Calculated properties

| Formula | Symmetry | Case | Functional | Result | measured |
|---|---|---|---|---|---|
| Cd3ZnSeSTe2 | Cm | - | r²SCAN | polycrystalline shear wave velocity 1.774 km s⁻¹; Debye temperature from elastic constants 192.6 K | - |
| MgLiSn | No. 216 | (110) face, 4.5 Å film | SevenNet-0 (machine-learned potential) | γ_surf 0.39 J/m2 | - |
| FeSb3 | Im-3 | Bi substituting for Sb, 1 in 24 | MACE-MPA-0 (machine-learned potential) | substitution energy 0.36 eV | - |
| CuGaS₂ | No. 31 | - | PET-MAD-S 1.6 (machine-learned potential) | arithmetic mean of the Voigt and Reuss shear moduli 29.10 GPa; aggregate Young's modulus Y (VRH) 77.24 GPa; Voigt-Reuss-Hill Poisson ratio ν_VRH 0.327; aggregate compressional wave velocity V_P 5.104 km s⁻¹; polycrystalline shear wave velocity 2.587 km s⁻¹; Debye temperature from elastic constants 324.4 K | CuGaS2 (I-42d): Debye temperature = 356 K (single crystal) |
| Ru2RhPt | P3m1 | Co substituting for Ru (next to 3 Pt and 9 Ru), 25% Co | PBEsol | unit cell dimension a 2.692 angstrom; c lattice constant 17.23 angstrom; average bond length at the dopant site (12 nearest neighbors) 2.627 angstrom; lattice volume change on a per-atom basis -2.141 % | - |
| Ba₃Al₃SiGe₂ | No. 155 | (101̄0) face, 4.4 Å film | PBEsol | computed band-gap energy 0.00 eV | - |
| chalcopyrite AgInSe2 | I-42d | - | r²SCAN | unit cell dimension a 6.148 angstrom; c lattice constant 11.88 angstrom; crystallographic density D_x 5.630 g/cm^3; average nearest-neighbour interatomic distance 2.621 angstrom; minimum distance between any two atoms 2.610 angstrom | a = 6.102, c = 11.69 Å (chalcopyrite, 298 K), density = 5.81 g/cm³ (chalcopyrite, X-ray) |
| fcc La | - | (001) face, 20.6 Å film | PET-OMAD-S (machine-learned potential) | γ_surf 0.57 J/m2 | - |
| CdI2-type HfS₂ | - | nanosheet, 2 layers | PBEsol | valence band maximum below the vacuum level 6.39 eV | - |
| Ti3Mo4 | C2/m | (110) surface, 8.5 Å film | optB88-vdW | electron work function 4.53 eV | - |
| Ba₃P | No. 162 | Sr-for-Ba substitution, 1 in 18 | r²SCAN | electronic DOS in a window of about ±0.4 eV centered on the Fermi energy 1.061 states/eV per atom | - |
| ordered In₀.₇₅Al₀.₂₅N | No. 6 | - | GFN1-xTB (tight binding) | Debye temperature from elastic constants 318.1 K | - |